According to r²SCAN+U, a (0001) slab of SrNi2(AsO4)2 [#148] (remark: perhaps lowered by a distortion) has a specific surface energy of 1.2 J/m².
According to r²SCAN+rVV10, a (102) slab of mercury beryllium selenide Hg3BeSe4 [#121] has a specific surface energy of 0.4 J/m².
At the r²SCAN+rVV10 level, a (311) slab of LiSCN (lithium thiocyanate) [#62] shows a specific surface energy of 0.3 J/m².
At the r2SCAN level, a (112) slab of double perovskite Ba2CuOsO6 shows a specific surface energy of 0.7 J/m².
According to r²SCAN+rVV10, the (012) surface of NaCuS2 [P21/c] (remark: may be polar) has a specific surface energy of 0.5 J/m².
According to r2SCAN, a (10-12) slab of molybdenum nickel phosphide MoNiP8 [#163] (without spin polarization) has a specific surface energy of 1.0 J/m².
At the r2SCAN level, a (10-10) slab of hafnium gallium nitride Hf2GaN [#194] shows a specific surface energy of 1.7 J/m².
According to r²SCAN+rVV10, the (001) surface of In2BiP [I-42d] has a specific surface energy of 0.7 J/m².